Calculated properties

Task: estimate the r2SCAN result for a neutral vacant Si site (site 1 of 2) in LuSi2NbO8 (No. 82) (60-atom cell) (remark: doubtful).
Answer: calculated largest energy gap near the Fermi level 1.741 eV

Q: What does HISS give for Si substituting for Mg in NiAs-type MgTe (P63/mmc) (12.5% Si)?
A: The calculated largest energy gap near the Fermi level is 1.786 eV and the calculated energy gap between occupied and unoccupied states is 1.786 eV.
Experimentally, undoped MgTe (phase not stated) has a band gap of 3.49 eV.